First-principles data

| crystal | space group | theory | remark | mixing energy relative to PtSSe and PtTeSe in the P2/m structure [meV/atom] |
|---|---|---|---|---|
| Pt2TeSSe2 | C2/m, #12 | r²SCAN+D3(BJ) | doubtful: the cell and its end members may not have kept one structure | 24.87 |